First-principles data

At the PET-MAD corrected by r²SCAN, by classical dynamics level, AgSbO3 in Fd-3m (element: Ag, temperature: 600, vacancies: 0) (remark: an upper limit) shows a log tracer diffusion coefficient of Ag (or its upper limit) at 600 K in the perfect crystal of -8.11 log₁₀ of cm²/s and a log10 of Ag's ionic conductivity (or its upper limit) at 600 K in the perfect crystal, in dynamics under a potential corrected by DFT of -3.45 S/cm. At the PET-MAD corrected by r²SCAN, by classical dynamics level, Ag2S in P43212 (element: Ag, temperature: 600, vacancies: 0) shows a log tracer diffusion coefficient of Ag (or its upper limit) at 600 K in the perfect crystal of -4.74 log₁₀ of cm²/s and an activation energy of Ag's diffusion in the perfect crystal, in dynamics under a potential corrected by DFT of 0.13 eV. According to PET-OMat corrected by r²SCAN, by classical dynamics, Ag3Ti4S8 in R3m (element: Ag, temperature: 600, vacancies: 0) has a log tracer diffusion coefficient of Ag (or its upper limit) at 600 K in the perfect crystal of -4.72 log₁₀ of cm²/s and an activation energy of Ag's diffusion in the perfect crystal, in dynamics under a potential corrected by DFT of 0.16 eV. According to PET-MAD corrected by r²SCAN+rVV10, by classical dynamics, Ag7Te4 in P4332 (element: Ag, temperature: 600, vacancies: 0) has a log tracer diffusion coefficient of Ag (or its upper limit) at 600 K in the perfect crystal of -4.71 log₁₀ of cm²/s and an activation energy of Ag's diffusion in the perfect crystal, in dynamics under a potential corrected by DFT of 0.14 eV.